Calculated properties

- SnSi3CGe3 (space group Pmm2): r2SCAN D(E) averaged from about 0.4 eV below to about 0.4 eV above E_F 0.117 states/eV per atom
- Zn5CdB2P2O14 (space group P1): PBEsol hole effective mass m_h* harmonically averaged over directions 1.904 m0, enthalpy of mixing ΔH_mix from the Cm end members Zn3BPO7 and Cd3BPO7 -0.525 meV/atom